ωB97M-V//ωB97X-D3(BJ) predicts that gaseous NHtBu (name: tert-butylaminyl radical) has a N(2p) character of the attached electron's orbital at the anion's equilibrium geometry of 85 %, a C(2p) character of the attached electron's orbital at the anion's equilibrium geometry of 6 % and a r.m.s. radius of the attached electron's orbital in the geometry-optimised anion of 1.5 angstrom.
ωB97M-V//ωB97X-D3(BJ) gives gaseous C2N2 (name: cyanogen) a N(2p) character of the attached electron's orbital at the anion's equilibrium geometry of 60 %, a C(2p) character of the attached electron's orbital at the anion's equilibrium geometry of 30 %, a C(2s) character of the attached electron's orbital at the anion's equilibrium geometry of 6 % and a r.m.s. radius of the attached electron's orbital in the geometry-optimised anion of 1.9 angstrom.